First-principles data

Crystal & Symmetry & Case & Method & Remark & Equilibrium activation energy Q for diffusion via Mo vacancies in the Mo-rich limit, measured from its lowest-energy site [eV] & Equilibrium activation energy for diffusion by the Mo vacancy mechanism, relative to its most stable site (P-rich limit) [eV] \\
\hline
hexagonal molybdenum phosphide & P-6m2 & solute Bi atoms, rich limits set by the pure elements or spontaneous vacancies, ignoring other compounds & r2SCAN & this method missed its lab check; this route is in doubt & 8.64 & 4.40 \\